First-principles data

[DFT-r2SCAN] Co1 Ge1 Ti1 in Pnma, orthorhombic, Ga_Ge, on 1 of 8 sublattice sites: substitution energy E_sub = 0.54 eV
[vdW-DF-cx] Cu4 Pt7 in P-1, triclinic: electronic density of states near the Fermi level (within about 0.4 eV) = 0.892 states/eV per atom